Simulation summary

Calculations on Sr₃Ca₂Cu (space group Immm) with DFT (r2SCAN) yield a nearest neighbours (Sr–Cu) of 3.00 Å and a nearest neighbours (Sr–Ca) of 4.00 Å.
Calculations on Ca₃Ag₄Al₇ (space group C2/m) with DFT (r2SCAN) (remark: metallic, and in good metals electrons carry most of the heat) yield an electronic thermal conductivity by Wiedemann Franz at 300 K of 27 W/(m K), a bulk over shear modulus of 1.93, a longitudinal sound speed of 5.19 km/s, a transverse sound speed of 2.88 km/s, a mean sound speed of 3.20 km/s, a Debye temperature of 351 K and a minimum lattice thermal conductivity of 0.83 W/(m K).